r²SCAN gives In$_5$AlP$_4$Sb$_2$ (space group P3m1, #156) an elastic constant C44 of 25.19 GPa, a Poisson's ratio (Hill average) of 0.290, a Vickers hardness (empirical estimate) of 4.370 GPa, a longitudinal speed of sound in a polycrystal of 4.501 km/s, a transverse speed of sound in a polycrystal of 2.448 km/s and an elastic Debye temperature of 268.6 K.